PBEsol gives WMoRhAl5 [P4/mmm, tetragonal] a near-Fermi-level density of states (DOS, window half-width ≈ 0.4 eV) of 0.668 states/eV per atom.
SevenNet-l3i5+D3(BJ) (machine-learned potential) gives SnSeS [Pc, monoclinic] a cell volume per atom of 27.8 Å³ per atom.
SCAN gives the point defect v(Se)^{0} (6-fold site) in Sc6ZrSe8 [I4/mmm, tetragonal] (30-atom simulation cell, with respect to the elemental phases) (remark: doubtful: it includes the strain energy of another functional's geometry) an E_form of 3.94 eV.
r2SCAN gives ScRhNiSi3 [C2/m, monoclinic] a lattice constant a of 5.518 Å, a lattice parameter b of 5.519 Å and a unit-cell parameter c of 12.02 Å.
MACE-MPA-0 (machine-learned potential) gives Sn3Se4 [C2/m] a G_H of 11.74 GPa, a Hill-averaged Young's modulus of 31.28 GPa, a Poisson's ratio (Voigt–Reuss–Hill average) of 0.332, an aggregate compressional wave velocity V_P of 2.928 km s⁻¹, a transverse wave speed c_T in a polycrystalline solid of 1.468 km s⁻¹ and a Debye temperature derived from elastic moduli of 159.1 K.
MS-PBEl gives the point defect Ga(Al) in antiperovskite La3AlN (sublattice concentration 1/8) a near-Fermi-level density of states (DOS, window half-width ≈ 0.4 eV) of 0.534 states/eV per atom.
HISS gives the (110) surface of Y2ZnAl [Fm-3m] (5.0 Å film) a near-Fermi-level density of states (DOS, window half-width ≈ 0.2 eV) of 0.739 states/eV per atom.
mBEEF predicts that NbAu [P4/mmm, tetragonal] (remark: doubtful: it includes the strain energy of another functional's geometry) has a formation enthalpy of -0.24 eV/atom.